Crystal & Space group & Method & Energy of the lowest competing magnetic order relative to the lowest altermagnetic order [meV per magnetic atom] \\
\hline
Ta2Co2Zn & P4/mbm & r2SCAN meta-GGA & 5.2 \\
ramsdellite MnO2 & Pnma & r2SCAN+U & 3.5 \\
CaYCo4Ge4 & P4/mmm & r2SCAN meta-GGA & 1.9 \\
LaCo2AsN & Cmcm & r2SCAN meta-GGA & 10 \\